With transition-state theory on ωB97M-V//r2SCAN+rVV10, we obtain for the reaction aniline → NHPh* + H* (by N-H scission, opening one of the surface's Si-O bonds) on low-cristobalite SiO$_2$(101) carrying 4.9 single (non-geminal) silanols per nm² (1.63 nm² cell, gas at 10 Pa) (remark: r2SCAN+rVV10 missed its lab check on sticking probabilities; with estimated vibrations) a log10 of the rate constant of the reaction from the adsorbed state in s⁻¹ (250 °C) of -7.8.
With optB88-vdW//rev-vdW-DF2, we obtain for SiCl on Ir(111) (remark: the same calculation in rev-vdW-DF2 missed its lab check) a formation energy (against SiH4(g), HCl(g) and H2(g)) of -2.97 eV.
Calculations on an In atom (in CH3In; bonded to C, and to 2 Si of the surface) of reacted InMe3 (split into CH3In (on Si) and 2 × CH3 (on Si)) on H–Si(100)(2×1) with one Si–H bond per dimer atom (coverage 0.85 per nm²) with r2SCAN ΔSCF on r2SCAN+rVV10 geometries (remark: its lab check passed, but had no case like this; its calibration, in a metal, may not carry over; other products may be lower) yield a core-level In 3d5/2 binding energy (from the vacuum level of the adsorbate-free surface, calibrated to one measured line) of 449.13 eV.
With DFT (r2SCAN), we obtain for a Zn atom (bonded to 4 O; 3.64 Å from the defect) at interstitial H (charge +1; as a hydroxyl; nearest metals Ga at 2.5 Å, Zn at 2.5 Å, Zn at 2.5 Å, Zn at 2.6 Å and Zn at 2.9 Å) in amorphous In-Ga-Zn oxide (In:Ga:Zn = 1:1:4) (remark: such values missed their lab check; a learned potential made the glass) a quadrupole coupling C_Q of ⁶⁷Zn of 12.3 MHz and a field-gradient asymmetry η of 0.24.
Calculations on polar orthorhombic (Pca21) HfO2 with In on 3.12% of the cation sites and Nb on 3.12% of the cation sites (stress-free, one quasi-random Hf30InNbO64 cell, uniform polarization reversal with the polar and spacer layers swapping roles) with r2SCAN+rVV10 (remark: this method missed its lab check; real films switch at far lower fields) yield an intrinsic coercive field from the path's steepest slope (forward) of 15.6 MV/cm and an intrinsic coercive field from the path's steepest slope (backward) of 15.5 MV/cm.
With DFT (r2SCAN), we obtain for a Zn atom (bonded to 4 O; 3.97 Å from the defect) at interstitial H (charge +1; as a hydroxyl; nearest metals Zn at 2.3 Å, In at 2.4 Å, In at 2.5 Å, Zn at 2.6 Å and In at 3.0 Å) in amorphous In-Ga-Zn-O (In:Ga:Zn = 5:1:6) (remark: not checked against measurements; a learned potential made the glass; without the cell's charged background, about 0.2 eV higher per unit of positive charge; with the core hole its sign may differ) an initial-state Zn 1s binding-energy shift (relative to its element's mean in the defect-free film) of -0.10 eV and an initial-state Zn 1s binding-energy shift (relative to the same atom without the defect) of 0.04 eV.
Calculations on Nb at the Σ11 (332)[1-10] symmetric tilt grain boundary in bcc Mo (one solute atom per 0.93 nm²) with RPBE (remark: only its sign in r2SCAN was checked against measurements) yield a Rice-Wang change in the work of separation per solute atom (negative if embrittling) (solute at its most stable site on either fracture surface) of 0.04 eV.
With HSE06 on r2SCAN+rVV10 geometries, we obtain for ZrO$_2$:(Y,Ta) in the polar Pca2₁ phase, on 6.25% and 6.25% of cation sites respectively ((001) film at -2% biaxial strain, one quasi-random Zr28Y2Ta2O64 cell, uniform polarization reversal with the polar and spacer layers swapping roles) (remark: not checked against measurements) a switching barrier of 36.7 meV per formula unit.
Calculations on P substituting for Ni at the Σ5 (210)[001] symmetric tilt grain boundary in CsCl-type NiAl (1.36 solute atoms per nm²) with DFT (r2SCAN) yield a shortest P-Ni distance of 2.18 Å, a shortest P-Al distance of 2.45 Å, a Bader charge of the P solute of -1.66 e and an expansion normal to the boundary, relative to the clean one of 0.04 Å.
Calculations on the tetragonal polymorph of HfO$_2$ (P42/nmc) with 12.5% of its cation sites taken by Gd and 12.5% by Nb (stress-free, one quasi-random Hf24Gd4Nb4O64 cell) with r2SCAN+rVV10 (remark: the tetragonal cell is distorted, and is tetragonal only on average) yield a mean Born effective charge of Gd of 4.09 e, a mean Born effective charge of Hf of 5.31 e, a mean Born effective charge of Nb of 5.93 e and a mean Born effective charge of O of -2.62 e.
Calculations on the isolated neutral V–I diatomic system (lowest electronic state found, relative to the separate atoms) with scalar-relativistic Hartree-Fock (remark: not checked against measurements) yield an interaction energy (1.3 Å apart) of 55.75 eV, an interaction energy (1.4 Å apart) of 38.60 eV, an interaction energy (1.5 Å apart) of 26.77 eV, an interaction energy (1.6 Å apart) of 18.14 eV, an interaction energy (1.8 Å apart) of 7.564 eV and an interaction energy (2 Å apart) of 2.133 eV.
With r2SCAN-D4/SMD//B3LYP-D4, we obtain for the oxidative reaction between the HO$_2$⁻ ion and the Ge–H bond of GeH(SiH$_3$)(OH)–H (model cluster for SiGe) in aqueous medium (3 further explicit waters, etchant at 1 mol/L, multistep oxidation) (remark: this method missed its lab check; the change with temperature is unreliable; ωB97M-V's barriers for Ge and SiGe are far above those from measured etch rates) a log10 of the Eyring rate per bond in s⁻¹ (80 °C, 1 mol/L of etchant) of 1.4.
With hybrid DFT (HSE06), we obtain for copper at an interstitial site in zincblende zinc telluride (remark: the guest may have taken a host atom's site) a distance from the Cu atom to its nearest neighbour, Zn (charge -1) of 2.54 Å.
With r2SCAN on r2SCAN+rVV10 geometries, we obtain for a surface Hf atom (bonded to 7 O; 1.6 Å below the adsorbate-free surface's top heavy atom) beside intact adsorbed aniline on hydroxylated (-111) surface of monoclinic HfO$_2$ with 2.3 terminal and 2.3 bridging OH groups per nm² (coverage 0.76 per nm²) a Bader charge of Hf (ground state) of 2.68 e and a Bader charge of Hf (with the core hole, counting its charge) of 2.82 e.
With r2SCAN+rVV10, we obtain for the reaction N-H* + HfCp(OMe)3 → N-Hf(C5H5)(OMe)2* + MeOH (HfCp(OMe)3 = (cyclopentadienyl)trimethoxohafnium) at a full inhibitor layer of acetic acid (bound by AcOH + NH2* → C2H3O2* + NH3; 4.3 per nm²), less one molecule per cell, on amorphous Si$_3$N$_4$ surface with 4.3 NH$_2$ nm⁻² and 4.3 NH nm⁻² (1.16 nm² cell) (remark: not checked against measurements; its edge-sharing tetrahedra may be unusually reactive; one patch of a glass that a learned potential made; the slab has a lower form) a transition-state energy (relative to the separated reactants) of -0.15 eV, an activation barrier (from the adsorbed state) of 0.87 eV, a shift of the transition-state energy by the inhibitor (inhibited less uninhibited surface, each at its best site) of 0.47 eV, a reaction energy (from the separated reactants to the adsorbed products) of -0.24 eV and a reaction energy (from the separated reactants to the separated products) of -0.12 eV.
With r2SCAN+rVV10, we obtain for a free-standing (100) film of 6 cation layers cut from brookite (Pbca) TiO2 (indexed on a 9.2 × 5.4 × 5.1 Å cell, in-plane lattice relaxed, with areas as cut, bare) (remark: not checked against measurements) a lower principal in-plane strain from the bulk's lattice (positive if tensile) of 0.36 %, a higher principal in-plane strain from the bulk's lattice (positive if tensile) of 2.88 % and an energy gained by relaxing the in-plane lattice of 18.1 meV per cation.